Computed values

| crystal | symmetry | system | functional | calculated Kane energy of the transition across the least direct gap [eV] |
|---|---|---|---|---|
| 3R-copper aluminum dioxide | - | gap: HSE06, wavelength: 589, thickness: 500 | r2SCAN | 3.05 |
| CuAlSiTe4 | I-4 | gap: HSE06, wavelength: 589, thickness: 500 | r²SCAN+rVV10 | 0.00 |
| NaLiMg2Cl6 | C2/m | gap: HSE06, wavelength: 589, thickness: 500 | r2SCAN | 7.11 |
| ScInF6 | R-3 | gap: HSE06, wavelength: 589, thickness: 500 | r²SCAN+rVV10 | 0.00 |